{"compound": "Ca2MnFeSi2", "space_group": "P-4m2", "system": "Co substituting for Fe, 1 in 4", "method": "PBEsol", "cell length a [Å]": 3.901, "c-axis lattice parameter [Å]": 7.369, "mean distance between the dopant and its 4 nearest neighbours [Å]": 2.302, "relative variation of the volume per atom [%]": -0.242}
{"compound": "BiTiO3", "space_group": "P4mm", "method": "PBEsol", "cell length a [Å]": 3.949, "c-axis lattice parameter [Å]": 4.016, "density ρ [g/cm3]": 8.083, "mean NN distance [Å]": 2.011, "average nearest-neighbor distance around Ti (CN = 5) [Å]": 1.967}
{"compound": "In3AlP2Sb2", "space_group": "R3m", "method": "PBEsol", "cell length a [Å]": 4.303, "c-axis lattice parameter [Å]": 42.61}
{"compound": "CdTe", "space_group": "I-4m2", "system": "under +0.75% of biaxial strain in the (001) plane", "method": "PBEsol", "cell length a [Å]": 4.628, "c-axis lattice parameter [Å]": 6.423}
{"compound": "Hg5In2Te8", "space_group": "I-4m2", "system": "Ga substituting for Hg (site 1 of 2), 1 in 10", "method": "PBEsol", "cell length a [Å]": 9.127, "c-axis lattice parameter [Å]": 12.41, "mean distance between the dopant and its 4 nearest neighbours [Å]": 2.669, "relative variation of the volume per atom [%]": -0.346}
{"compound": "InP", "system": "(110) thin film, roughly 10 angstroms thick", "method": "PBE", "cell length a [Å]": 3.909, "lattice parameter b [Å]": 5.528, "mean NN distance [Å]": 2.692, "thickness t measured between outermost atomic centres [Å]": 7.746}
{"compound": "CdZn3S2Se2", "space_group": "P3m1", "method": "PBE", "cell length a [Å]": 4.031, "c-axis lattice parameter [Å]": 13.26}
{"compound": "MoZr₄C₅", "space_group": "R3̄m, no. 166", "system": "Se-on-C substitution (site 3 of 3), dopant: Se, 20%", "method": "PBE", "cell length a [Å]": 3.342, "c-axis lattice parameter [Å]": 43.38, "mean distance between the dopant and its 6 nearest neighbours [Å]": 2.820, "relative variation of the volume per atom [%]": 12.36}